Formula; Symmetry; Theory; Result
tetragonal ZrPd15Bi4; P4/mmm; r²SCAN; "unscreened free-carrier plasma energy ħω_p 3.19 eV; lowest of the three principal unscreened plasma energies 2.50 eV; plasmonic quality factor −ε1/ε2 at 633 nm 0.10; αs (opaque sample) 40 %; luminous transmittance of a 10 nm thick film 16 %; bandwidth of hyperbolic dispersion 0.00 eV"
orthorhombic Ca3Au2Si3; Cmcm; r²SCAN; "unscreened free-carrier plasma energy ħω_p 3.12 eV; lowest of the three principal unscreened plasma energies 1.63 eV; lowest plasmon excitation energy 13.67 eV; αs (opaque sample) 52 %; luminous transmittance of a 10 nm thick film 28 %; bandwidth of hyperbolic dispersion 0.00 eV"
monoclinic Ni3PtSi4; P21/m; r²SCAN; "unscreened free-carrier plasma energy ħω_p 4.60 eV; lowest of the three principal unscreened plasma energies 3.69 eV; lowest plasmon excitation energy 21.45 eV; αs (opaque sample) 48 %; luminous transmittance of a 10 nm thick film 24 %; bandwidth of hyperbolic dispersion 0.00 eV"
cubic YMgAgAl; F-43m; r²SCAN; "unscreened free-carrier plasma energy ħω_p 5.25 eV; lowest plasmon excitation energy 12.38 eV; plasmonic quality factor −ε1/ε2 at 633 nm 0.11; αs (opaque sample) 43 %; luminous transmittance of a 10 nm thick film 33 %; mean imaginary dielectric constant ε₂ due to interband transitions at wavelengths of 800 to 2500 nm 19"
monoclinic Ru4Al13; C2/m; r²SCAN; "unscreened free-carrier plasma energy ħω_p 3.28 eV; lowest of the three principal unscreened plasma energies 1.96 eV; lowest plasmon excitation energy 18.88 eV; αs (opaque sample) 56 %; luminous transmittance of a 10 nm thick film 32 %; bandwidth of hyperbolic dispersion 0.12 eV"
orthorhombic Sr6Au5Sb; Immm; r²SCAN; "unscreened free-carrier plasma energy ħω_p 3.33 eV; lowest of the three principal unscreened plasma energies 2.78 eV; lowest plasmon excitation energy 9.58 eV; plasmonic quality factor −ε1/ε2 at 633 nm 0.21; αs (opaque sample) 47 %; luminous transmittance of a 10 nm thick film 43 %"
monoclinic Ta6O13; C2/m; r²SCAN; "unscreened free-carrier plasma energy ħω_p 2.81 eV; lowest of the three principal unscreened plasma energies 0.77 eV; lowest plasmon excitation energy 2.77 eV; transparency bandwidth above the plasmon resonance 2.02 eV; αs (opaque sample) 64 %; luminous transmittance of a 10 nm thick film 82 %"
tetragonal Ta5Mn4Rh; P4/mmm; r²SCAN; "unscreened free-carrier plasma energy ħω_p 3.48 eV; lowest of the three principal unscreened plasma energies 2.52 eV; lowest plasmon excitation energy 22.38 eV; αs (opaque sample) 43 %; luminous transmittance of a 10 nm thick film 13 %; bandwidth of hyperbolic dispersion 0.00 eV"
cubic MgNiIrZn; F-43m; r²SCAN; "unscreened free-carrier plasma energy ħω_p 5.83 eV; lowest plasmon excitation energy 15.86 eV; plasmonic quality factor −ε1/ε2 at 633 nm 0.44; αs (opaque sample) 36 %; luminous transmittance of a 10 nm thick film 27 %; mean imaginary dielectric constant ε₂ due to interband transitions at wavelengths of 800 to 2500 nm 32"
tetragonal TiPd6Cu; P4/mmm; r²SCAN; "unscreened free-carrier plasma energy ħω_p 4.38 eV; lowest of the three principal unscreened plasma energies 4.17 eV; lowest plasmon excitation energy 8.42 eV; plasmonic quality factor −ε1/ε2 at 633 nm 0.06; αs (opaque sample) 34 %; luminous transmittance of a 10 nm thick film 11 %"
tetragonal HfZr2Sn; P4/mmm; r²SCAN; "unscreened free-carrier plasma energy ħω_p 3.86 eV; lowest plasmon excitation energy 16.71 eV; plasmonic quality factor −ε1/ε2 at 633 nm 0.30; αs (opaque sample) 40 %; luminous transmittance of a 10 nm thick film 29 %; bandwidth of hyperbolic dispersion 0.00 eV"
rhombohedral AuBi2As; R-3m; r2SCAN+rVV10; "unscreened free-carrier plasma energy ħω_p 9.01 eV; lowest of the three principal unscreened plasma energies 8.91 eV; lowest plasmon excitation energy 15.38 eV; plasmonic quality factor −ε1/ε2 at 633 nm 2.1; αs (opaque sample) 12 %; luminous transmittance of a 10 nm thick film 15 %"
orthorhombic Rh6Ga5Ge; Cmmm; r²SCAN; "unscreened free-carrier plasma energy ħω_p 5.31 eV; lowest of the three principal unscreened plasma energies 4.56 eV; lowest plasmon excitation energy 19.96 eV; αs (opaque sample) 44 %; luminous transmittance of a 10 nm thick film 27 %; bandwidth of hyperbolic dispersion 0.00 eV"
ZrNiPdGa; F-43m; r²SCAN; "unscreened free-carrier plasma energy ħω_p 4.27 eV; lowest plasmon excitation energy 14.51 eV; αs (opaque sample) 47 %; luminous transmittance of a 10 nm thick film 29 %; mean imaginary dielectric constant ε₂ due to interband transitions at wavelengths of 800 to 2500 nm 30"
cubic YSc6Te8; Fm-3m; r2SCAN+rVV10; "unscreened free-carrier plasma energy ħω_p 3.73 eV; lowest plasmon excitation energy 1.49 eV; transparency bandwidth above the plasmon resonance 0.00 eV; αs (opaque sample) 60 %; luminous transmittance of a 10 nm thick film 58 %; mean imaginary dielectric constant ε₂ due to interband transitions at wavelengths of 800 to 2500 nm 4.5"
monoclinic PdSb4; P21/c; r2SCAN+rVV10; "unscreened free-carrier plasma energy ħω_p 4.10 eV; lowest of the three principal unscreened plasma energies 3.51 eV; lowest plasmon excitation energy 15.71 eV; αs (opaque sample) 42 %; luminous transmittance of a 10 nm thick film 19 %; bandwidth of hyperbolic dispersion 0.00 eV"